Computed values

According to r²SCAN, ZrKCs2F6 (space group R-3) has a formation energy of -3.32 eV per atom.